Computed values

compound; symmetry; system; theory; result
Sr2CN2Cl2; C2/m; (100) surface, 9.5 Å film; revPBE; surface formation energy 0.62 J/m²
ordered CdS₀.₅Te₀.₅; P3m1; neutral S vacancy (V_S), biaxially strained by -0.75% in the (0001) plane (ordered-cell indices), supercell of 36 atoms; PBEsol; "computed widest DOS gap near the Fermi level E_F 0.453 eV; computed ε(lowest unoccupied) − ε(highest occupied) 0.453 eV"
AuLa; Cmcm; Y-for-La substitution (Y_La), -0.5% equibiaxial strain parallel to (001), Y doping level 25%; PBEsol; "lattice parameter a 3.912 Å; b 11.31 Å; cell parameter along the c axis 4.673 Å; average bond length at the dopant site (7 nearest neighbors) 3.114 Å; volume change per atom -2.489 %"
NbTaLi₂O₆; R3; neutral Nb antisite on the Ta site (Nb_Ta), 40-atom host supercell, chemical potentials taken from the elemental phases; MACE-MPA-0 (machine-learned potential); formation energy E_f 1.20 eV